Computed values

## RhAl (Pm-3m), Co on Al's site at the antiphase boundary on (110), with a shift of 1/2[1-11], after sliding sideways from the ideal structure
PBEsol on r2SCAN geometries results
remark: not checked against measurements
E_seg at the site nearest the fault plane, negative for binding: 0.201 eV
minimum segregation energy among sites near the fault, negative if attractive: 0.195 eV

## GaN (P6_3mc), Zn_Ga at the (11-20) prismatic stacking fault, R = 1/2[1-101], q = -1
HSE06 on r2SCAN geometries results
remark: not checked against measurements
E_seg at the site nearest the fault plane, negative for binding: -0.134 eV

## W in place of one Si atom in the top plane of the Si-terminated MnP-type RhSi(011) surface, b < a < c setting
rev-vdW-DF2 results
remark: this method missed its lab check on pure metals; magnetic, but relaxed without spin; reference state: a whole plane shifted sideways, so it may depend on the slab's size
segregation energy ΔE_seg referenced to a like site 4.2 Å beneath the surface (negative values favour this site): 0.34 eV

## Cu substituting for one Si atom at a depth of 0.6 Å in Co/Si-terminated CoSi(100)
rev-vdW-DF2 results
remark: this method missed its lab check on pure metals
segregation energy ΔE_seg referenced to a like site 4.4 Å beneath the surface (negative values favour this site): -0.05 eV

## Zr (P63/mmc), interstitial C at the I2 stacking fault on (0001)
RPBE on r2SCAN geometries results
remark: not checked against measurements
segregation energy at the lowest-energy site in the fault (negative = bound): -0.033 eV

## SiC (P6_3mc), nitrogen occupying the carbon site at a single Shockley fault with (3,1) stacking on the (0001) plane, 4H stacking, Zhdanov indices ordered towards the Si face, total charge +1 e
PBEsol on rescaled r2SCAN geometries (VASP) results
remark: not checked against measurements; uncertain by about 0.005 eV from the potential step across the fault
segregation energy (on the site nearest the fault plane, negative if bound, from the bulk's hexagonal site, from the side of the polar fault on which the guest's energy is lower): 0.111 eV
segregation energy (on the lowest site near the fault, negative if bound, from the bulk's hexagonal site, from the side of the polar fault on which the guest's energy is lower): 0.001 eV

## Mo (Im-3m), substitutional Y solute on the Mo site at a coherent (112) twin boundary
r²SCAN results
remark: not checked against measurements
E_seg at the site nearest the fault plane, negative for binding: -0.199 eV
minimum segregation energy among sites near the fault, negative if attractive: -0.227 eV

## Os (P63/mmc), interstitial O at the I2 stacking fault on (0001)
PBEsol on r2SCAN geometries results
remark: not checked against measurements
segregation energy at the lowest-energy site in the fault (negative = bound): -1.565 eV